With r²SCAN, we obtain for Hf3 Mg1 O4 (space group Pm3̄m, #221) a density ρ of 11.21 g/cm³, an average nearest-neighbor distance of 2.260 angstrom, a lattice constant a of 4.521 angstrom and a mean distance d_avg of the 6 nearest atoms from the O site of 2.260 angstrom.

Calculations on Ti3Rh2CoAl3 (space group P-62m) with GGA-PBEsol yield a bulk modulus B of 165 GPa.

With GGA-PBEsol, we obtain for Al1 Ga1 N1 Sb1 (space group P4̄m2, #115) a cell volume per atom of 18.2 Å3/atom.

Calculations on As1 In1 S1 (space group P2₁/m, #11) (+1.6% uniaxial deformation along [100]) with r²SCAN yield a lowest zone-center optical phonon frequency (negative if imaginary) of 31.79 cm-1.

With GGA-PBEsol, we obtain for Ca1 Cu2 Mg2 (space group I4/mmm, #139) a cell volume per atom of 20.1 Å3/atom.

Calculations on LiVCoAl (space group F-43m) (-1.2% biaxial strain in the (001) plane) with vdW-DF-cx yield a calculated lowest direct band-gap energy E_dir of 0.801 eV.

Calculations on Ba2 O6 Se1 Zn1 (space group Fm3̄m, #225) with MN15 yield a calculated band-gap energy of 4.07 eV.

Calculations on Co1 Mg2 O3 (space group P3̄m1, #164) with GGA-PBEsol yield a net magnetization of 0.50 μ_B/atom.

With r²SCAN+rVV10, we obtain for Cs2ZrBr3Cl3 (space group P1) (remark: doubtful) an average electron effective mass of 2.09 m_e.

With HSE, we obtain for LuGaNb2O8 (space group Cm) a calculated lowest direct band-gap energy E_dir of 5.302 eV.

Calculations on Al3 Mo2 (space group P4/m, #83) with HSE yield a DOS near EF (about ±0.2 eV) of 0.479 states/eV per atom.

With optB86b-vdW, we obtain for Mo1 N3 Nb1 Zr1 (space group P3̄m1, #164) a cell volume per atom of 10.9 Å3/atom.